r2SCAN gives WNbTaSi₆ (P2) an intrinsic resistivity at 300 K of 43.7 μΩ-cm.

r2SCAN gives Rh₂Re (Cmcm) a lowest zone-centre optic mode frequency (negative when imaginary) of 101.1 1/cm.

SevenNet-0 (machine-learned potential) gives Ni₃IrZr₂ (R3̄m) a lowest zone-centre optic mode frequency (negative when imaginary) of 65.90 1/cm.

LDA gives CdInGaSe2Te2 (C2) (remark: doubtful: it includes the strain energy of another functional's geometry) a heat of formation of -0.40 eV per atom.

PBEsol predicts that AlPS₄ (I4̄) has a Debye temperature (elastic) of 310.7 K.

PBEsol gives RuLaBa₂O₆ (R3̄) (biaxially strained by -0.75% in the (0001) plane) (remark: not the ground state; without LO-TO splitting) an ω_max(Γ) of 738 1/cm.

PET-MAD-S 1.6 (machine-learned potential) gives SnPb₃S₂Se₂ (Cmmm) (under an applied pressure of 4 GPa) a volume of 25.9 A^3/atom.

PBEsol gives AlCd₂Ca₃ (P4/mmm) an electronic density of states near the Fermi level (within about 0.2 eV) of 0.547 states/eV per atom, an isotropically averaged Drude plasma energy of 5.333 eV, a Drude ħω_p (ab-plane component) of 5.484 eV, a Drude plasma energy ħω_p along the c axis of 5.018 eV, a direction-averaged resistivity scaling figure of merit (ρ0λ) of 13.09 10⁻¹⁶ Ω m² and a bulk resistivity × MFP, basal plane of 12.12 10⁻¹⁶ Ω m².